DFT results

| crystal | symmetry | system | method | remark | computed band gap [eV] | expt. |
|---|---|---|---|---|---|---|
| O₈SnZr₃ | #215 | - | HSE06 | - | 5.77 | - |
| ZnO | F-43m | - | HSE06 | - | 2.40 | band gap 3.27 eV (zinc blende) |
| Cu₂Se₂SiTe₂Zn | #5 | - | DD-r²SCANH with spin-orbit coupling | - | 1.20 | - |
| HPd₄Sn₄Te₄ | #146 | treated as non-magnetic | r2SCAN | - | 0.00 | - |
| O₁₂Pr₂Te₃ | #164 | - | r2SCAN | 4f levels left out | 3.00 | - |
| GeP₃Si₂ | #83 | - | HSE06 | - | 1.80 | - |
| CaO₄Ta₂ | #25 | - | an optimally tuned hybrid with spin-orbit coupling | - | 2.04 | - |
| Bi₃K₄O₁₂Sb | #146 | - | HSE06 | - | 2.29 | - |
| O₁₈TeTl₆W₂ | #150 | - | an optimally tuned hybrid with spin-orbit coupling | - | 1.99 | - |
| AlMn₄V₃ | #47 | - | r2SCAN | - | 0.00 | - |
| AsB₂P | #26 | - | HSE06 | - | 1.50 | - |
| O₉Sb₂Zn₄ | #165 | - | HSE06 | - | 3.06 | - |
| La2PtN2 | I4/mmm | - | HSE06 | - | 0.18 | - |
| Ba₃OPb | #74 | - | r²SCAN+rVV10 | - | 0.00 | - |
| CaO₉Si₄ | #4 | - | HSE06 | - | 6.62 | - |
| InGaO3 | Pna21 | - | HSE06 | - | 3.30 | InGaO3 (β-Ga2O3 type, C2/m): band gap 3.3 eV (approximate) |
| BaHfS₃ (barium hafnium sulfide) | #62 | - | DD-r²SCANH with spin-orbit coupling | - | 2.15 | - |
| I₃OPa | #12 | - | r²SCAN+rVV10 | - | 1.11 | - |
| H₂O₆V₂Zn | #62 | - | r2SCAN | - | 0.54 | - |
| O₈SiSn₆ | #186 | - | HSE06 | - | 2.54 | - |
| CaLa₂O₆Sn | #148 | - | HSE06 | - | 5.79 | - |
| Ba₂Sb₃Ta | #62 | - | r2SCAN | - | 0.75 | - |
| Ag₇F₃₂GdO₈V₈ | #1 | - | HSE06 | - | 0.55 | - |
| LaRuSi₂Tc | #119 | - | r2SCAN | - | 0.00 | - |